Calculated properties

According to HSE06-D3(BJ)//r2SCAN+rVV10, (1-ethyl-1,4-cyclohexadiene)(ethylbenzene)ruthenium adsorbed on a full inhibitor layer of acetic acid (bound by AcOH + OH* → C2H3O2* + H2O; 3.4 per nm²) on a-SiO2 with a surface OH coverage of 4.1 per nm² (1.45 nm² supercell) (remark: not checked against measurements; one patch of a glass that a learned potential made; the slab has a lower form) has a molecular adsorption energy (negative if bound) of -0.85 eV.
According to HSE06-D3(BJ)//r2SCAN+rVV10, MoCl5 adsorbed on a full inhibitor layer of ethanol (bound by EtOH + OH* → C2H5O* + H2O; 5.9 per nm²) on a-HfO2 with a surface OH coverage of 6.7 per nm² (1.19 nm² supercell) (remark: not checked against measurements; its electronic state is in doubt; one patch of a glass that a learned potential made) has a molecular adsorption energy (negative if bound) of -0.77 eV.
At the rev-vdW-DF2//r2SCAN+rVV10 level, MoCl5 adsorbed on a full inhibitor layer of trichloro(propyl)silane (bound by Si(nPr)Cl3 → SiC3H7Cl2* + Cl*; 1.7 per nm²), less one molecule per cell, on clean TiN (100) facet (1.78 nm² supercell) (remark: not checked against measurements; its electronic state is in doubt) shows a molecular adsorption energy (negative if bound) of -5.04 eV.
According to optB88-vdW//r2SCAN+rVV10, tetrakis(dimethylamido)hafnium adsorbed on a full inhibitor layer of (dimethylamino)dimethyl(octyl)silane (bound by SiMe2(nOct)(NMe2) → SiC12H28N* + ½ H2; 1.3 per nm²), less one molecule per cell, on bare Cu(111) (1.48 nm² cell) (remark: not checked against measurements) has a molecular adsorption energy (negative if bound) of -1.62 eV.
At the r2SCAN+rVV10 level, GaCl3 adsorbed on a full inhibitor layer of (dimethylamino)trimethylsilane (bound by SiMe3(NMe2) + H* → SiC3H9* + C2H7N; 2.7 per nm²), less one molecule per cell, on a-Al2O3 with a surface OH coverage of 7.2 per nm² (1.11 nm² supercell) (remark: not checked against measurements; one patch of a glass that a learned potential made; the slab has a lower form) shows a molecular adsorption energy (negative if bound) of -2.19 eV.
At the HSE06-D3(BJ)//r2SCAN+rVV10 level, HfCl4 adsorbed on Si(100)-(2×1) with one Si–OH and one Si–H per dimer and all Si–OH sites along the same edge of the row (1.18 nm² supercell) (remark: not checked against measurements) shows a molecular adsorption energy (negative if bound) of -1.36 eV.
According to rev-vdW-DF2//r2SCAN+rVV10, bis(acetylacetonato)dioxomolybdenum adsorbed on a full inhibitor layer of (dimethylamino)trimethylsilane (bound by SiMe3(NMe2) → SiC5H14N* + ½ H2; 2.0 per nm²) on bare Mo(110) (1.54 nm² cell) (remark: not checked against measurements; the inhibitors move aside, over an unknown barrier) has a molecular adsorption energy (negative if bound) of -2.88 eV.
According to rev-vdW-DF2//r2SCAN+rVV10, HfCl4 adsorbed on a full inhibitor layer of butanal (bound by butanal → C4H8O*; 0.9 per nm²) on amorphous Si3N4 with 4.3 NH2 and 4.3 NH per nm² (1.16 nm² cell) (remark: not checked against measurements; one patch of a glass that a learned potential made; the slab has a lower form) has a molecular adsorption energy (negative if bound) of -1.64 eV.
According to optB88-vdW//r2SCAN+rVV10, bis(2,4-dimethylpentadienyl)ruthenium adsorbed on Cu2O(100) surface bearing 5.6 bridging OH groups per nm², representing the native oxide of copper (1.43 nm² supercell) (remark: not checked against measurements) has a molecular adsorption energy (negative if bound) of -1.02 eV.
At the r2SCAN+rVV10 level, MoCl5 adsorbed on a full inhibitor layer of aniline (bound by aniline → C6H6N* + ½ H2; 2.0 per nm²), less one molecule per cell, on bare tungsten(110) (1.48 nm² supercell) (remark: not checked against measurements) shows a molecular adsorption energy (negative if bound) of -7.21 eV.
At the ωB97M-V//r2SCAN+rVV10 level, H2O adsorbed on a full inhibitor layer of (dimethylamino)trimethylsilane (bound by SiMe3(NMe2) + H* → SiC3H9* + C2H7N; 3.9 per nm²) on a-Ta2O5 with a surface OH coverage of 4.7 per nm² (1.27 nm² supercell) (remark: r2SCAN+rVV10 missed its lab check on layers' densities and losses; one patch of a glass that a learned potential made; the slab has a lower form) shows a molecular adsorption energy (negative if bound) of -0.76 eV.
According to optB88-vdW//r2SCAN+rVV10, MoO2Cl2 adsorbed on a full inhibitor layer of acetylacetone (enol) (bound by Hacac → C5H7O2* + H*; 2.6 per nm²) on bare C54-TiSi2(001) (1.57 nm² cell) (remark: not checked against measurements; the adsorbed precursor is ionized, so this holds only at about one per cell; the slab has a lower form) has a molecular adsorption energy (negative if bound) of -0.99 eV.